Computed values

1. bare (110) face of molybdenum, reaction [C4H9S]* + Mo(MeCp)(CO)2(NO) → [C4H9S]Mo(MeCp)(CO)(NO)* + CO (Mo(MeCp)(CO)2(NO) = dicarbonyl(methylcyclopentadienyl)(nitrosyl)molybdenum) at a full inhibitor layer of butanethiol (bound by BuSH → C4H9S* + ½ H2; 5.9 per nm²), less one molecule per cell,, simulation cell cross-section 1.54 nm²: rev-vdW-DF2//r2SCAN+rVV10 (remark: not checked against measurements; other bonds change too) reaction energy (from the separated reactants to the adsorbed products) -1.89 eV, reaction energy (from the separated reactants to the separated products) 1.00 eV
2. intermediate in the aqueous oxidation of the Si-Ge bond of Si(SiH3)2(OH)-GeH3 (a cluster model of SiGe) by HO2⁻, 3 further explicit waters, etchant at 1 mol/L, multistep oxidation; at this point: adduct: B3LYP-D4/C-PCM Si-Ge distance (bond to the leaving group) 2.622 Å
3. 4H-carborundum (space group P63mc), Ti_i, 4H polytype, charge +3, spin 1/2, about Cs symmetry, nucleus: C with 4 Si at 1.91 to 2.13 Å and 1 Ti at 1.96 Å, 1.96 Å from the atom with the most spin: r2SCAN on HSE06 geometries (remark: a mean over unlike nuclei or directions; in a test radical the isotropic part was over 25% off the all-electron value) isotropic ¹³C hyperfine coupling a -2.60 MHz, axial ¹³C hyperfine coupling b (A∥ = a + 2b) -2.26 MHz
4. wurtzite-type ZnO with magnesium substituted on 16.7% of the cation sites, cell and ions relaxed to zero stress, single Zn40Mg8O48 SQS cell: r2SCAN+rVV10 mean Born effective charge of Zn (perpendicular to c) 2.05 e, mean Born effective charge of Zn (along c) 2.10 e, mean Born effective charge of Mg (perpendicular to c) 1.90 e, mean Born effective charge of Mg (along c) 1.97 e, mean Born effective charge of O (perpendicular to c) -2.02 e, mean Born effective charge of O (along c) -2.08 e